| formula | space group | system | functional | remark | result |
|---|---|---|---|---|---|
| zinc-blende ZnS | F-43m, No. 216 | sulfur divacancy, q = +2 | r2SCAN | - | Zn Bader charge (one atom, 1.0 Å from the defect center) 0.39 e; S Bader charge (one atom, 2.6 Å from the defect center) -0.94 e; S Bader charge (one atom, 2.7 Å from the defect center) -0.94 e; Zn Bader charge (one atom, 2.8 Å from the defect center) 0.73 e; net Bader charge of one zinc atom located 3.5 Å from the center of the defect, for the lower-valued of 2 kinds of site there 0.78 e; partial charge q from Bader analysis of one Zn atom 3.5 Å away from the defect center, the higher in signed value of 2 types there 0.90 e |
| O vacancy near the SiO2/GaN interface, polar faces of GaN | - | 3.0 Å into the amorphous SiO2 from interface 1, the Ga face, (0001), of GaN against SiO2, total charge +1, reaction: Si-H-Si → Si-Si + H on a nearby anion | r²SCAN + transition-state theory with a kT/h prefactor | one path at one site in one model; the products have a lower arrangement; not checked against measurements | log10 of the ZPE-corrected reverse rate constant in s⁻¹ at 125 °C -5.2; log10 of the ZPE-corrected reverse rate constant in s⁻¹ at 400 °C 2.5 |
| In-doped MgZnO2 (Pmc2₁), 12.5% In_Zn, 2.6×10²¹ cm⁻³ | - | ordered alloy, periodic dopants in charge state q = 0, undoped lattice parameters from r2SCAN, w/o SOC | r2SCAN | the same calculation in HSE06 missed its lab check | optical effective mass of the conduction electrons 0.623 m₀; plasma energy E_p without background dielectric screening 2.42 eV |
| 2×1-reconstructed Si(100) slab with both atoms of every dimer singly F-terminated | - | Ta atom (in C8H24N4Ta; bonded to 4 N, and to F of the surface) of reacted Ta(NMe2)5 (split into C8H24FN4Ta (with F from the slab, with no bond to the surface) and C2H6N (on Si)), at a coverage of 0.85/nm² | r²SCAN ΔSCF on r²SCAN+rVV10 geometries | its lab check passed, but had no case like this; its calibration, in a metal, may not carry over; other products may be lower; less sure for a transition metal in a compound | binding energy E_b of the tantalum 4f7/2 level with respect to the vacuum level of the surface without adsorbates (calibrated to one measured line) 30.33 eV |
| an O vacancy with added SH near the interface of amorphous SiO2 on amorphous InGaZnO4 | - | 1.3 Å into the amorphous InGaZnO4 from interface 1 | HSE06 | one site in one model; a metastable level; the glass itself may hold the carrier; the passivant doesn't stay bonded at the defect; includes a wider rearrangement of the stack; this method missed its lab check | ε(+3/+2) − E_VBM, a-InGaZnO4 2.46 eV; ε(+2/+1) − E_VBM, a-InGaZnO4 0.98 eV |
| an NbOI2-type monolayer of TaOBrI (Br and I on alternate bridges, with the metals paired across Br) | - | relaxed from a polar start | HSE06 on r²SCAN+rVV10 geometries | not checked against measurements; it has no polar well | valence band maximum relative to the vacuum above (at X) -5.950 eV; CB edge position (Y point) vs. top vacuum level -4.188 eV |
| amorphous In-Ga-Zn oxide (In:Ga:Zn = 2:1:1) | - | O atom (bonded to 2 In and 1 Ga; 2.26 Å from the defect) at an O vacancy holding two H (charge +2; as one H on metal and a hydroxyl; the missing O was bonded to 1 In, 2 Ga and 1 Zn; nearest metals Ga at 1.7 Å, Zn at 2.0 Å, In at 2.2 Å, Ga at 2.9 Å and In at 3.8 Å) | r2SCAN | such values missed their lab check; a learned potential made the glass; the sign means little, as η is near 1 | ¹⁷O NMR quadrupolar coupling parameter C_Q -3.98 MHz; EFG asymmetry parameter η 0.92 |
| HfF4(-111) | - | ligand transfer F* + SiCl2(CH3)2 → Cl* + SiFCl(CH3)2, which hands Cl to a top Hf atom (originally bonded to 6 F), 1.78 nm² cell | r²SCAN+rVV10 | this method missed its lab check on barriers; a more strongly bound state lies off this path | overall energy barrier, desorption included (largest energy rise from any state to any later state) 0.51 eV |
| amorphous GeSe | - | reaction Ge-Se + HF → Ge-F + H-Se of one molecule with one Ge-Se bond, at one 2.4 Å bond picked as typical, with the attacked Ge bonded to 2 Se and 2 Ge, and the leaving Se to 2 Ge at an angle of 96° to the bond | r²SCAN+rVV10 | barely checked against measurements; a learned potential made the glass; probably about 0.2 eV too low, to judge by coupled cluster on molecules; the attacked bond doesn't fully break | transition-state energy relative to the gas-phase molecule and pristine glass 1.04 eV; energy barrier relative to the most stable pre-reaction complex at the bond 1.42 eV |
| elemental silver | Fm-3m, No. 225 | Cl interstitial, ground-state site, Cl–Ag coordination number 6, chlorine uptake from HCl with H2 evolution | r²SCAN+rVV10 on rescaled r²SCAN geometries | not checked against measurements | E_sol (no ZPE) 3.00 eV; ZPE-corrected solution energy (ZPE from r2SCAN) 3.00 eV |
| Bi_3 cluster on Ru(0001) fully covered with H occupying the fcc hollow sites | - | most stable isomer lying flat on the surface | r²SCAN+rVV10 | - | min. d(Bi–Bi), intracluster 3.25 Å; min. distance to a surface ruthenium atom 2.70 Å; Bader charge transfer from the cluster to the support (positive when the cluster loses electrons) 0.93 e; net Hirshfeld spin moment of the cluster 0.0 μ_B; E_adh (vs. isolated cluster at its as-adsorbed geometry, positive if bound) 5.04 eV |
| gas-phase dissociative electron attachment e⁻ + InMe2(NEtMe) → InMe(NEtMe) + CH3⁻ | - | - | CCSD(T)//ωB97X-D3(BJ) | not checked against measurements | thermochemical reaction threshold ΔE(0 K) 2.68 eV |
| CH2CHCCH2 adsorbed on Mo(110) precovered with 8.0 O per nm² | - | 1.12 nm² cell | optB88-vdW//rev-vdW-DF2 | the same calculation in rev-vdW-DF2 missed its lab check on clean surfaces; the layer rearranges into a higher form than its reference, and a lower one may exist | energy of formation from CH4(g) and H2(g) 3.19 eV; shift in adsorption energy vs. the clean surface (positive if weaker) 1.04 eV |
| Al7BN8 | Cm, No. 8 | Re substituting for B, alloy with an ordered atomic arrangement | r2SCAN | the spin is unsure | Re local moment for q = +3 (PAW sphere) 0.73 μ_B; Re local moment for q = +2 (PAW sphere) 1.50 μ_B; Re local moment for q = +1 (PAW sphere) 0.80 μ_B; Re local moment for q = -2 (PAW sphere) 1.32 μ_B |
| gas-phase silyl group transfer between Ti(CH3)Cl3 and SiHCl3 producing Ti(SiCl3)(CH3)Cl2 and HCl | - | - | ωB97M-V//ωB97X-D3(BJ) | - | Eckart-barrier tunneling enhancement factor at the highest saddle point at 100 °C 1.2; Eckart-barrier tunneling enhancement factor at the highest saddle point at 200 °C 1.1; Eckart-barrier tunneling enhancement factor at the highest saddle point at 300 °C 1.1; Eckart-barrier tunneling enhancement factor at the highest saddle point at 400 °C 1.1 |
| shorted metal-ferroelectric-metal structure of Pca2_1 HfO2(001) with W(110) as top and bottom electrodes | - | 8 cation planes thick, bcc W strained to fit the film, abrupt single-domain model, polarization counted from cubic fluorite, with 1/2 O removed for each outermost cation at its top interface | r²SCAN+rVV10 | not checked against measurements; such voltages were far off in lab checks, mostly with the wrong sign | built-in voltage V_bi (top minus bottom electron barrier, D = 0) -0.39 V |
| dysprosium(III) oxide | Ia-3, No. 206 | Mn substituting for Dy, at the 8a Wyckoff position with 6 O nearest neighbours, average distance 2.28 Å | HSE06 | this charge state isn't settled | shortest Mn–O bond length, q = +4 1.80 Å; magnitude of the Mn displacement from its lattice site for defect charge +4 0.40 Å; shortest Mn–O bond length, q = +2 1.88 Å; magnitude of the Mn displacement from its lattice site for defect charge +2 0.15 Å; shortest Mn–O bond length, q = +1 1.97 Å; magnitude of the Mn displacement from its lattice site for defect charge +1 0.00 Å |
| a-In–Ga–Zn–O with cation ratio In:Ga:Zn = 1:2:1 | - | O atom (bonded to 1 In, 2 Ga and 1 Zn; 2.98 Å from the defect) at interstitial H (charge -1; as H on metal; nearest metals Ga at 1.5 Å, Zn at 2.3 Å, Ga at 3.1 Å, Ga at 3.2 Å and Ga at 3.2 Å) | r2SCAN | such values missed their lab check; a learned potential made the glass; usually not the lowest form at this charge | ¹⁷O NMR quadrupolar coupling parameter C_Q 2.56 MHz; EFG asymmetry parameter η 0.31 |
| gaseous IrHCl3I | - | - | PBE0-D3(BJ)//ωB97X-D3(BJ) | the singlet is spin-contaminated, so the true gap may be twice this; strong spin-orbit coupling is left out | singlet energy relative to the triplet 5.2 kJ/mol |
| (111) face of bare aluminum | - | ordered monolayer of the alkyne C14H26 (R-C≡CH → RCC* + ½ H2, R = dodecyl), areal density 4.15 nm⁻², 2-molecule supercell | rev-vdW-DF2 | - | N_gauche in the tails 0 per cell; mean number of surface anchoring bonds 2 per molecule; mean molecule–substrate carbon–aluminum bond distance 2.17 Å |
| a-In–Ga–Zn–O with cation ratio In:Ga:Zn = 5:1:3 | - | In atom (bonded to 5 O at 2.04 to 2.38 Å), quenched sample no. 5, free of defects | r2SCAN | such values missed their lab check, which had only other elements; a learned potential made the glass | C_Q(¹¹⁵In) 192 MHz; EFG asymmetry parameter η 0.82 |
| ZrS2 under ZrSSe (S-Zr-Se from the bottom), AbC CaB-stacked bilayer | - | site order bottom to top, uppercase = anion, coherently strained layers | rev-vdW-DF2 | not checked against measurements; sensitive to the choice of valence shells | total energy referenced to the AbC AbC stacking order 75.65 meV per unit cell; interlayer gap Δz between the interfacial atomic planes 3.445 Å |
| cubic indium sesquioxide | - | Gd substituting for In, In(C2) site, charge q = 0, n_def = 1e20 cm⁻³ | HSE06 (partly with r²SCAN force constants) + T-matrix and Boltzmann transport | the same calculation in r2SCAN missed its lab check | phononic thermal conductivity k_ph at 200 K 20.3 W/(m K); phononic thermal conductivity k_ph at 400 K 8.93 W/(m K); phononic thermal conductivity k_ph at 600 K 6.04 W/(m K) |
| gaseous RuHF3 | - | name: trifluorohydridoruthenium | binary-encounter-Bethe (BEB) theory on G0W0 levels//ωB97X-D3(BJ) | not checked against measurements; a ground state's spin is unsure | total electron-impact ionization cross section Q_ion(12 eV) 0.114 Å²; total electron-impact ionization cross section Q_ion(15 eV) 0.503 Å²; total electron-impact ionization cross section Q_ion(20 eV) 2.08 Å²; total electron-impact ionization cross section Q_ion(30 eV) 4.83 Å²; total electron-impact ionization cross section Q_ion(50 eV) 7.53 Å²; total electron-impact ionization cross section Q_ion(70 eV) 8.60 Å² |